T-phase (P4mm) PbTiO₃ (001) layer between two grounded Pt (001) contacts, 17 cation planes thick, ending in PbO, fcc Pt strained to fit the film, abrupt single-domain model, with Sr in place of all the outermost cations at its top interface, polarized away from the top interface by r2SCAN+rVV10 (remark: the same calculation in HSE06 missed its lab check) => φ_Bn at the interface where P points from the electrode into the film 1.64 eV, Schottky barrier for electrons Φ_Bn (P toward the contact) 0.88 eV, hole injection barrier at the electrode from which the polarization points away 0.38 eV, p-type SBH (polarization into the interface) 1.14 eV